Computed values

Q: What does hybrid DFT (HSE06) give for trigonal ZrTiS₄ (zirconium titanium sulfide) in P-3m1, #164 (remark: doubtful: the step to a band edge, which was taken from another method's bands, may not hold here)?
A: The calculated lowest direct bandgap is 1.051 eV.